B33 ZrNi (Cmcm) by TPSS (remark: doubtful: the average over energy may be far from the value at the Fermi level itself, and can even change the other way) → density of states within about 0.4 eV of the Fermi energy 0.820 states/eV per atom
Co3HfNiSi4Zr (P2) by MACE-MPA-0 (machine-learned potential) → ΔHf -0.79 eV per atom
NbWS4 (Cm), sheet, 1 layer by LDA (remark: doubtful: it includes the strain energy of another functional's geometry) → ΔHf -1.08 eV per atom
GeO8Si2Sn (P3) by HSE06@PBE → calculated E_gap 4.58 eV